Computed values

RaSrPdO2F2 [I4mm] was studied in r2SCAN, where its ΔEf equals -2.74 eV atom⁻¹.